Calculated properties

formula  space group  system  method  remark  result
Sn2F3Cl  P213  neutral Cl vacancy, 24-atom cell  DFT (LDA)  doubtful: the moment doesn't fit the electron count, so bands are partly filled on this k-mesh  net spin moment of the cell 0.801 μB; largest spin moment on one atom 0.071 μB
CaBi2TiO6  R3  Sn substituting for Bi (3-fold site), 1 in 6  TASK  -  net spin moment of the cell 1 μB; largest spin moment on one atom 0.401 μB
Fe3Ge  Pm-3m  Li substituting for Ge, 1 in 8  DFT-PBEsol  doubtful  net spin moment of the cell 52.29 μB
NiBiF5  No. 15  Bi-site Pb (Pb_Bi), site fraction 1/4  DFT (r2SCAN)  not the ground state  net spin moment of the cell 7 μB; largest spin moment on one atom 1.704 μB
Sr3MnN3  No. 63  Mn-site Cd (Cd_Mn), site fraction 1/4  DFT-PBEsol  -  net spin moment of the cell 2.9 μB; largest spin moment on one atom 1.190 μB
Ga7N2P3As2  No. 1  neutral missing Ga atom (v_Ga) (site 6 of 7), simulation box of 28 atoms  DFT-PBEsol  doubtful  net spin moment of the cell 0.396 μB; largest spin moment on one atom 0.138 μB
Ba3LaRu2O9  No. 194  O-site Cl (Cl_O) (6-fold site), site fraction 1/18  DFT (r2SCAN)  -  net spin moment of the cell 5.011 μB; largest spin moment on one atom 0.794 μB
2H-MoTe2  -  Mo-site Al (Al_Mo), site fraction 1/8  DFT (LDA)  doubtful  net spin moment of the cell 0.084 μB; largest spin moment on one atom 0.022 μB
Mn3RhN  P-4m2  Ni substituting for Rh, 1 in 8  hybrid DFT (HSE06)  -  net spin moment of the cell 0.205 μB; largest spin moment on one atom 3.671 μB
In6As5Sb  No. 115  In-site Zn (Zn_In) (site 3 of 3), Zn doping level: 8.33%  DFT (r2SCAN)  doubtful  net spin moment of the cell 0.478 μB; largest spin moment on one atom 0.057 μB
CsYIn2Cl6  No. 146  neutral Y-on-In antisite defect (Y_In) (site 2 of 2), simulation box of 30 atoms  MS0  -  net spin moment of the cell 2 μB; largest spin moment on one atom 0.620 μB
KSnH  No. 2  Sn-site In (In_Sn), site fraction 1/12  DFT-PBEsol  doubtful  net spin moment of the cell 0.500 μB; largest spin moment on one atom 0.010 μB
ordered Sn0.5Ge0.5O2  No. 65  Sn-site Al (Al_Sn), Al doping level: 25%  BLYP  doubtful  net spin moment of the cell 0.180 μB; largest spin moment on one atom 0.042 μB
Li2VGeO5  P4/nmm  Mg substituting for Li, 12.5% Mg  AM05+U  -  net spin moment of the cell 5 μB; largest spin moment on one atom 1.443 μB
K2LiBO3  No. 5  B-site Hg (Hg_B), site fraction 1/4  AM05  -  net spin moment of the cell 1 μB; largest spin moment on one atom 0.513 μB
Cd2HgZn3S6  No. 156  S-site Sb (Sb_S) (next to 1 Hg and 3 Zn), site fraction 1/18  RS-DDH  doubtful: a missing or small moment may come from starting with too little spin, or none  net spin moment of the cell 0.000 μB; largest spin moment on one atom 0.000 μB